Crystal  Case  Functional  Remark  Result
layered hexagonal (held flat) Al0.75Sc0.25N with Ga on 16.7% of the cation sites  clamped to the wurtzite phase's (0001) plane at 0% biaxial strain, one quasi-random Al28Sc12Ga8N48 cell  r2SCAN meta-GGA  not checked against measurements  ΔE relative to the wurtzite film 339.0 meV per formula unit
an intermediate of the gas-phase ligand exchange Mo(CH2CHCH2)Cp(CO)2 + AlCl3 → Mo(CH2CHCH2)Cl(CO)2 + AlCpCl2  singlet, with both the old and the new bonds  PBE0-D3(BJ)//ωB97X-D3(BJ)  not checked against measurements  relative enthalpy ΔH at 298 K (isolated reactants taken as zero) -5.2 kJ mol⁻¹
MgO (magnesium oxide)  P-on-O substitution (P_O)  DD-RSH-CAM  this method missed its lab check on levels  zero-phonon transition energy for hole capture by the q = -1 defect 4.41 eV; Franck-Condon shift d_FC for capture of a hole by a center of charge -1 1.09 eV; mean energy of the phonons coupled to hole capture by a centre of charge -1 73 meV; lower limit on the Huang–Rhys factor for hole capture by a center of charge -1 14.9; classical NMP hole-capture barrier (initial charge state -1) 2.52 eV; emission maximum assuming radiative hole capture by a center of charge -1 3.32 eV
amorphous InGaZnO₄ generated with a cooling rate of 270 K/ps  Ga atom (bonded to 4 O; 3.36 Å from the defect) at interstitial H (charge +1; as a hydroxyl; nearest metals Ga at 2.3 Å, Ga at 2.5 Å, In at 3.2 Å, Ga at 3.4 Å and In at 3.5 Å)  r2SCAN meta-GGA  such values missed their lab check; a learned potential made the glass; includes a lasting rearrangement of the glass  ⁷¹Ga C_Q 20.6 MHz; electric-field-gradient (EFG) asymmetry η 0.67
silver cluster containing 4 atoms, supported on tantalum(110)  lowest-energy structure found, unreacted with the surface  GGA-PBEsol  the same calculation in r2SCAN+rVV10 missed its lab check  average adatom–adatom binding energy per atom of the cluster, isolated-adatom reference (positive = attractive) 0.04 eV; adatom detachment energy (one atom, final state an isolated adatom) 0.08 eV; energy per atom relative to the bulk metal -0.31 eV; binding energy per atom relative to free atoms (positive = bound) 3.40 eV; energy cost of dividing into two surface-bound clusters with 2 and 2 atoms 0.12 eV
reaction CH₂CHCH₂* → CH₂CH* + CH₂* on Si-terminated PtSi(011) (axes b < a < c)  -  harmonic transition-state theory on RPBE//rev-vdW-DF2  -  lg(k_fwd/s⁻¹) at 200 °C -4.9; lg(k_fwd/s⁻¹) at 300 °C -1.5; lg(k_fwd/s⁻¹) at 400 °C 0.9; log10 of the backward rate constant in site⁻¹ s⁻¹ at 300 °C and unit coverages 2.8
an adatom of Bi on free-standing monolayer 2H-MoS2  -  r2SCAN+rVV10  not checked against measurements  charge-neutral formation energy relative to the elemental solid of Bi 2.22 eV
CH₂N adspecies on the Si-terminated (011) surface of IrSi (cell axes b < a < c)  -  RPBE//rev-vdW-DF2  the same calculation in rev-vdW-DF2 missed its lab check  ΔE_form with CH₄, NH₃ and H₂ gases as the energy reference 2.00 eV